DFT results

At the HSE06 level, AlZn2PdGd [Imm2] shows a density of states within about 0.2 eV of the Fermi level of 0.457 states/eV per atom, a spin polarisation near the Fermi level of 0.62 %, a shear modulus (Hill average) of 23.97 GPa, a Young's modulus (Hill average) of 65.80 GPa, a largest spin moment on one atom of 7.188 μB and a Poisson's ratio (Hill average) of 0.373. At the PBEsol level, Cs3TeO4F [P-43m] shows a formation energy of -1.7 eV/atom.